Ni4Hf4S11 (space group P-3m1) by r2SCAN meta-GGA (remark: the magnetic order is undecided) → magnetic moment 0.00 μB per atom